## LaCrRuP2 (space group I-4m2)
r²SCAN results
mean Bader basin volume (La): 21.6 Å³
mean Bader basin volume (Cr): 10.8 Å³
mean Bader basin volume (Ru): 17.3 Å³
mean Bader basin volume (P): 19.5 Å³

## barium rhodium neptunium sulfide (Ba<sub>2</sub>RhNpS<sub>6</sub>) (space group C2/m)
HSE results
calculated least direct gap: 1.09 eV

## Rb3Mn2H9 (space group R-3c)
HSE results
calculated least direct gap: 2.53 eV

## yttrium bismuth fluoride (Y<sub>2</sub>BiF<sub>11</sub>) (space group Ibam)
r²SCAN results
hole mass (along a): 16 m_e
hole mass (along b): 24 m_e

## intermetallic Cu<sub>2</sub>AuZn<sub>2</sub> (space group C2/m)
r²SCAN results
absorption of a small sphere in water (400 to 700 nm): 22 μm²/μm³
absorption of a small sphere in water (700 to 1350 nm): 1.3 μm²/μm³

## RhSi<sub>3</sub>As<sub>2</sub> (space group P1)
r²SCAN results
mean Bader charge (Rh): -0.78 e
mean Bader charge (Si): 0.90 e
mean Bader charge (As): -0.96 e

## zinc manganese telluride (Zn<sub>2</sub>MnTe<sub>3</sub>) (space group P3m1)
HSE results
calculated least direct gap: 2.34 eV
calculated band gap with spin-orbit coupling: 2.21 eV

## platinum aluminum antimonide (Pt<sub>5</sub>AlSb) (space group P4/mmm)
r²SCAN results
states at the Fermi level: 0.16 per eV per atom

## rubidium cerium actinium sulfide (Rb<sub>2</sub>CeAcS<sub>4</sub>) (space group P2/m)
r2SCAN+rVV10 results
site moments (Ce): 1.00 μB

## silver palladium telluride (AgPdTe) (space group P4/nmm)
HSE results
calculated band gap with spin-orbit coupling: 0.00 eV

## NH<sub>4</sub>N<sub>2</sub>SO<sub>2</sub>F<sub>5</sub> (space group P2<sub>1</sub>/m)
r2SCAN+rVV10 results
field gradient Vzz (S): -7.49 ×10²¹ V/m²
field gradient's asymmetry (S): 0.04
quadrupole coupling size (S): 12.6 MHz
highest NQR line (S): 6.29 MHz

## intermetallic YFe<sub>2</sub> (space group I4<sub>1</sub>/amd)
r²SCAN results
electrons per atom (filled shells, Y 4d): 2.4
band centre from the Fermi level (filled shells, Y 4d): -1.73 eV
electrons per atom (filled shells, Fe 3d): 6.8
band centre from the Fermi level (filled shells, Fe 3d): -2.05 eV